Simulation summary

| formula | method | remark | energy change on forming the dimer from two monomers, per dimer [eV] |
|---|---|---|---|
| gaseous InF(C2H5)2 | r2SCAN+rVV10 | - | -2.10 |
| gaseous AlF2(NMe2) | ωB97M-V//r2SCAN+rVV10 | only r2SCAN+rVV10 has a lab check's verdict | -3.02 |
| gaseous GaHF2 | r2SCAN+rVV10 | - | -1.89 |